DFT results

At the PBEsol on HSE06 geometries level, a Si dangling bond (backed by three Si, a centre of the Pb family) (charge 0; spin moment 1 μB; 0.8 Å into the Si from the interface; nearest its centre are Si at 0.0 Å, Si at 2.3 Å and Si at 2.3 Å) in a stack of nitrided Si(110)/SiO2 stack (remark: atoms' shifts narrowly missed their lab check; one small model of the interface) shows a defect-induced Si 2p core-level binding energy shift (initial-state approximation, mean of 5 atoms at 3.8 Å from the defect centre) of 0.00 eV, an initial-state contribution to the defect-induced O 1s binding-energy shift of an atom 3.9 Å from the defect's center of 0.00 eV, an initial-state contribution to the defect-induced O 1s binding-energy shift of an atom 4.0 Å from the defect's center of -0.01 eV, a defect-induced Si 2p core-level binding energy shift (initial-state approximation, mean of 2 atoms at 4.1 Å from the defect centre) of 0.01 eV and an initial-state contribution to the defect-induced Si 2p binding-energy shift of an atom 4.3 Å from the defect's center of 0.00 eV.